Simulation summary

Crystal, Space group, Functional, Remark, Result
Zr62Si38 amorphous alloy, -, r²SCAN, a learned potential made the glass, E-modulus 119.176 GPa
Ni3MnS4, P-43m, r²SCAN, -, E-modulus 75.6 GPa; Poisson's ratio 0.23; bulk modulus B 47.5 GPa; elastic anisotropy (universal index) 0.47
amorphous Fe67Zr19Si14, -, r²SCAN, a learned potential made the glass; the density missed its lab check, E-modulus 116.416 GPa; mean coordination by solid-angle shells 12.310; mean bond length by solid-angle shells 2.694 Å
Fe65B28C7 amorphous alloy, -, r²SCAN, a learned potential made the glass, E-modulus 186.944 GPa